Calculated properties

[r²SCAN on HSE06 geometries] hexagonal GaN, Ir_Ga defect, charge +1, spin 1/2, about Cs symmetry, nucleus: Ga with 4 N at 1.93 to 1.94 Å, 3.26 Å from the atom with the most spin, mean of 2 alike (remark: the isotropic part lacks core polarization; in a test radical the isotropic part was over 25% off the all-electron value): ⁶⁹Ga isotropic hyperfine coupling = 23.9 MHz, axial hyperfine coupling constant b of ⁶⁹Ga (with A∥ = a + 2b) = 3.86 MHz